DFT results

Compound, Case, Theory, Remark, Projectile depth at 42.2 fs [Å], Projectile depth at 63.5 fs [Å], Projectile depth at 101.6 fs [Å], Projectile depth at 130.4 fs [Å], Projectile depth at 143.7 fs [Å], Projectile depth at 170.3 fs [Å]
β-Si3N4(0001) with 6.0 Si-H and 6.0 NH per nm², "one impact of a neutral 25 eV Ar atom, incident along the normal, on a line that passes 0.10 Å from H 0.6 Å above the top and 0.53 Å from N 0.2 Å below the top, slab at 0 K, depths below the host's highest atom, negative above it", r2SCAN molecular dynamics, "one trajectory, not a mean", -0.38, -0.02, -0.78, -1.86, -2.41, -3.55